Q: What does PBEsol on rescaled r²SCAN geometries give for S trapped at a vacancy in W [Im-3m] (vacancies in equilibrium, under 1 bar of S2, if no compound forms) (remark: not checked against measurements)?
A: The log₁₀ solubility of S (S/host atomic ratio) at 100 °C is -20.6, the log₁₀ solubility of S (S/host atomic ratio) at 400 °C is -13.0 and the log₁₀ solubility of S (S/host atomic ratio) at 800 °C is -9.4.